Ag2SrGeSe4 (I222, No. 23) / r²SCAN+rVV10 / Ag-site Vzz -11.3 ×10²¹ V/m² / asymmetry parameter η of the Ag EFG tensor 0.82 / Sr-site Vzz -2.49 ×10²¹ V/m² / asymmetry parameter η of the Sr EFG tensor 0.04 / size of the Sr NMR quadrupolar coupling CQ 18.4 MHz / highest-frequency Sr NQR line 3.06 MHz